BaPbO2 (space group P21/c) was studied in r2SCAN, where its number of 5p electrons per barium atom in filled states equals 5.9, its occupied Ba 5p band center relative to the valence band maximum equals -11.82 eV, its number of 6s electrons per lead atom in filled states equals 1.6, its occupied Pb 6s band center relative to the valence band maximum equals -6.34 eV, its number of 6p electrons per lead atom in filled states equals 1.3 and its occupied Pb 6p band center relative to the valence band maximum equals -2.60 eV. Within r2SCAN, Cs2IrF6 (space group P-3m1) is found to have a number of 5p electrons per cesium atom in filled states of 6.0, an occupied Cs 5p band center relative to the valence band maximum of -6.83 eV, a number of 5d electrons per iridium atom in filled states of 6.4, an occupied Ir 5d band center relative to the valence band maximum of -3.25 eV, a number of 2p electrons per fluorine atom in filled states of 5.6 and an occupied F 2p band center relative to the valence band maximum of -4.35 eV. Within r²SCAN+rVV10, rock-salt PuBi is found to have a number of 6d electrons per plutonium atom in filled states of 2.1, a number of 5f electrons per plutonium atom in filled states of 5.3, a centre of gravity of the occupied Pu 5f states with respect to the Fermi energy of -1.29 eV, a number of 6s electrons per bismuth atom in filled states of 1.5, a centre of gravity of the occupied Bi 6s states with respect to the Fermi energy of -10.53 eV and a number of 6p electrons per bismuth atom in filled states of 3.5. Cm4Rh3Cu (space group Pmm2) was studied in r2SCAN, where its Cm 6d orbital occupancy per atom equals 2.1, its occupied Cm 6d band center relative to the Fermi level equals -2.41 eV, its Cm 5f orbital occupancy per atom equals 7.1, its occupied Cm 5f band center relative to the Fermi level equals -3.35 eV, its number of 4d electrons per rhodium atom in filled states equals 8.4 and its centre of gravity of the occupied Rh 4d states with respect to the Fermi energy equals -2.40 eV. GeV3O9 (space group Cc, #9) was studied in r²SCAN+U, where its number of 4s electrons per germanium atom in filled states equals 0.5, its occupied Ge 4s band center relative to the valence band maximum equals -9.45 eV, its number of 4p electrons per germanium atom in filled states equals 0.8, its occupied Ge 4p band center relative to the valence band maximum equals -6.76 eV, its number of 3d electrons per vanadium atom in filled states equals 2.9 and its occupied V 3d band center relative to the valence band maximum equals -5.05 eV. Ti4AuGeN2 (space group P-6m2, #187) was studied in r2SCAN, where its number of 3d electrons per titanium atom in filled states equals 2.7, its centre of gravity of the occupied Ti 3d states with respect to the Fermi energy equals -2.81 eV, its number of 5d electrons per gold atom in filled states equals 9.6, its centre of gravity of the occupied Au 5d states with respect to the Fermi energy equals -4.93 eV, its number of 4s electrons per germanium atom in filled states equals 1.5 and its centre of gravity of the occupied Ge 4s states with respect to the Fermi energy equals -9.20 eV. C18H17N3OS (space group P-1, #2) was studied in r²SCAN+rVV10, where its number of 2p electrons per nitrogen atom in filled states equals 3.5, its occupied N 2p band center relative to the valence band maximum equals -4.76 eV, its number of 3p electrons per sulfur atom in filled states equals 3.8 and its occupied S 3p band center relative to the valence band maximum equals -3.56 eV. KNaZrS3 (space group C2/c, #15) was studied in r²SCAN+rVV10, where its number of 3p electrons per potassium atom in filled states equals 6.0, its occupied K 3p band center relative to the valence band maximum equals -12.96 eV, its number of 4d electrons per zirconium atom in filled states equals 2.7, its number of 3p electrons per sulfur atom in filled states equals 4.9 and its occupied S 3p band center relative to the valence band maximum equals -1.68 eV. Sr2Ni3PtSb4 (space group P-4m2) was studied in r2SCAN, where its number of 5p electrons per antimony atom in filled states equals 3.8 and its centre of gravity of the occupied Sb 5p states with respect to the Fermi energy equals -3.58 eV. Rb2Li2USe4 (space group C2/m, #12) was studied in r²SCAN+rVV10, where its number of 4p electrons per rubidium atom in filled states equals 6.0, its occupied Rb 4p band center relative to the valence band maximum equals -11.23 eV, its number of 6d electrons per uranium atom in filled states equals 2.4, its number of 5f electrons per uranium atom in filled states equals 2.9, its occupied U 5f band center relative to the valence band maximum equals -0.62 eV and its number of 4p electrons per selenium atom in filled states equals 4.9. Within r2SCAN, MgIr5Zn6 (space group Immm, #71) is found to have a number of 5d electrons per iridium atom in filled states of 8.5, a centre of gravity of the occupied Ir 5d states with respect to the Fermi energy of -2.36 eV, a number of 3d electrons per zinc atom in filled states of 10 and a centre of gravity of the occupied Zn 3d states with respect to the Fermi energy of -7.06 eV. Within r²SCAN+rVV10, ZnInGaTe2S2 (space group P1) is found to have a number of 3p electrons per sulfur atom in filled states of 4.8 and an occupied S 3p band center relative to the valence band maximum of -2.91 eV. C2H6N4O (space group P2_1/c, #14) was studied in r²SCAN+rVV10, where its number of 2p electrons per carbon atom in filled states equals 1.9, its occupied C 2p band center relative to the valence band maximum equals -5.20 eV, its number of 1s electrons per hydrogen atom in filled states equals 0.5, its occupied H 1s band center relative to the valence band maximum equals -7.64 eV, its number of 2p electrons per oxygen atom in filled states equals 4.8 and its occupied O 2p band center relative to the valence band maximum equals -2.94 eV. Within r2SCAN, Na(O2)2 (space group P4/mbm) is found to have a number of 2p electrons per oxygen atom in filled states of 4.0 and an occupied O 2p band center relative to the valence band maximum of -5.52 eV. Within r2SCAN, WNi6Au (space group P4/mmm, #123) is found to have a number of 5d electrons per tungsten atom in filled states of 5.0, a centre of gravity of the occupied W 5d states with respect to the Fermi energy of -3.90 eV, a number of 3d electrons per nickel atom in filled states of 8.8, a centre of gravity of the occupied Ni 3d states with respect to the Fermi energy of -2.01 eV, a number of 5d electrons per gold atom in filled states of 9.7 and a centre of gravity of the occupied Au 5d states with respect to the Fermi energy of -5.14 eV. Hg2F5 (space group P-1, #2) was studied in r2SCAN, where its number of 5d electrons per mercury atom in filled states equals 9.7, its occupied Hg 5d band center relative to the valence band maximum equals -4.19 eV, its number of 2p electrons per fluorine atom in filled states equals 5.6 and its occupied F 2p band center relative to the valence band maximum equals -2.43 eV.